Simulation summary

Within rev-vdW-DF2, an adlayer of C2H4 on Rh(100) (1.16 nm² cell) is found to have a mean energy of adsorption per adsorbed species at 0.9 nm⁻² (more negative = stronger binding, zero = unbound) of -1.43 eV, a mean energy of adsorption per adsorbed species at 1.7 nm⁻² (more negative = stronger binding, zero = unbound) of -1.43 eV, a mean energy of adsorption per adsorbed species at 2.6 nm⁻² (more negative = stronger binding, zero = unbound) of -1.41 eV, a mean energy of adsorption per adsorbed species at 3.4 nm⁻² (more negative = stronger binding, zero = unbound) of -1.40 eV, a mean energy of adsorption per adsorbed species at 4.3 nm⁻² (more negative = stronger binding, zero = unbound) of -1.38 eV and a mean energy of adsorption per adsorbed species at 5.2 nm⁻² (more negative = stronger binding, zero = unbound) of -1.31 eV.